Computed values

r²SCAN run on monoclinic Y2Ta3Si4 [P21/c, no. 14] finished: mean Bader charge (Y) = 1.55 e, mean Bader charge (Ta) = 0.76 e, mean Bader charge (Si) = -1.34 e
r²SCAN run on tetragonal HgMnGa4S8 [P-4, no. 81] finished: mean Bader charge (Hg) = 0.60 e, mean Bader charge (Mn) = 1.25 e, mean Bader charge (Ga) = 1.32 e, mean Bader charge (S) = -0.89 e
r²SCAN run on monoclinic Ni6PdPt3 [P21/m, no. 11] finished: mean Bader charge (Ni) = 0.31 e, mean Bader charge (Pd) = -0.23 e, mean Bader charge (Pt) = -0.55 e
r²SCAN run on hexagonal SrTiSi3O9 [P-6c2, no. 188] finished: mean Bader charge (Sr) = 1.73 e, mean Bader charge (Ti) = 2.45 e, mean Bader charge (Si) = 3.33 e, mean Bader charge (O) = -1.58 e
r²SCAN+rVV10 run on Rb3PbPu3S8 [R-3m] finished: mean Bader charge (Rb) = 0.82 e, mean Bader charge (Pb) = 1.02 e, mean Bader charge (Pu) = 1.93 e, mean Bader charge (S) = -1.16 e
r²SCAN+rVV10 run on orthorhombic C2H6N2O [P212121, no. 19] finished: mean Bader charge (C) = 1.18 e, mean Bader charge (H) = 0.26 e, mean Bader charge (O) = -1.30 e, mean Bader charge (N) = -1.32 e
r²SCAN run on SrPdNpO6 [P-31c] finished: mean Bader charge (Sr) = 1.70 e, mean Bader charge (Pd) = 1.49 e, mean Bader charge (Np) = 2.78 e, mean Bader charge (O) = -0.99 e
r²SCAN run on tetragonal RuPt2Al3 [P4/mmm, no. 123] finished: mean Bader charge (Ru) = -2.22 e, mean Bader charge (Pt) = -2.11 e, mean Bader charge (Al) = 2.14 e
r²SCAN+rVV10 run on rhombohedral Rb8PaO6 [R-3, no. 148] finished: mean Bader charge (Rb) = 0.70 e, mean Bader charge (Pa) = 2.84 e, mean Bader charge (O) = -1.38 e
r²SCAN run on tetragonal Y2Au3Ga5 [P-4m2, no. 115] finished: mean Bader charge (Y) = 1.78 e, mean Bader charge (Au) = -1.39 e, mean Bader charge (Ga) = 0.12 e
r²SCAN+rVV10 run on W3(PO4)2(P2O7)3 [P-3c1] finished: mean Bader charge (W) = 3.26 e, mean Bader charge (P) = 3.85 e, mean Bader charge (O) = -1.40 e
r²SCAN run on monoclinic Fe2RhPd2 [C2/m, no. 12] finished: mean Bader charge (Fe) = 0.66 e, mean Bader charge (Rh) = -0.41 e, mean Bader charge (Pd) = -0.46 e